DFT results

Compound & Symmetry & System & Theory & Remark & Result \\
\hline
Mg29Ga2Te32 & P-42m & - & r²SCAN+rVV10 & - & atomic volume 33.4 A^3/atom \\
Zn(OH)F & Pnma & - & r²SCAN & - & hole self-trapping energy 0.52 eV; separation between the STH level and the top of the valence band 1.69 eV \\
AgBeAlTe$_{3}$ & Cm & - & r²SCAN+rVV10 & - & calculated density 5.32 g/cm^3; energy relative to competing phases 30 meV per atom; E$_{coh}$ 3.44 eV per atom \\
ordered Sn$_{0.5}$Ge$_{0.5}$Te & P2$_{1}$/c & - & r²SCAN & - & E$_{form}$ -0.12 eV per atom \\
BaTaF7 & Pa-3 & - & r²SCAN+rVV10 & - & net magnetization 0.00 μB per atom \\
Al3AsS3 & Pc & - & r²SCAN+rVV10 & - & calculated density 2.70 g/cm^3; energy relative to competing phases 28 meV per atom; E$_{coh}$ 4.41 eV per atom \\
orthorhombic Sc₄EuO₆ & Cmcm, #63 & - & r²SCAN & - & E$_{form}$ -3.43 eV per atom \\
(11$\bar{1}$) FeSb$_{8}$(BF$_{4}$)$_{7}$F$_{36}$ surface & Pm & - & r²SCAN+rVV10 & perhaps lowered by a distortion & surface energy per unit area 0.16 J m⁻² \\
(111) RbWO$_{3}$ surface & Fd$\bar{3}$m & - & r²SCAN & - & adsorption energy of intact H$_{2}$ (r²SCAN) -0.12 eV \\
NaAg2Te2 & P-3m1 & (01-12) surface & r²SCAN & - & surface energy per unit area 0.28 J m⁻² \\
(001) Bi$_{3}$Mn$_{2}$SbSeS$_{7}$ surface & Cm & - & r²SCAN+rVV10 & - & surface energy per unit area 0.28 J m⁻² \\
Sr$_{3}$LaZnRuO$_{8}$ & Amm2 & - & r²SCAN & the magnetic order is undecided & net magnetization 0.00 μB per atom \\